According to HSE06 on r2SCAN geometries, an O atom (bonded to 2 Ga and 1 Zn; 2.28 Å from the defect) at an O vacancy (charge +2; the missing O was bonded to 1 In, 1 Ga and 1 Zn; nearest metals Ga at 1.7 Å, Zn at 2.4 Å, In at 2.9 Å, Zn at 3.1 Å and In at 3.6 Å) in a-InGaZnO4 obtained at a quenching rate of 270 K ps⁻¹ (remark: such values missed their lab check; a learned potential made the glass; the structure isn't a minimum in HSE06) has a ¹⁷O quadrupolar coupling constant C_Q of -6.51 MHz.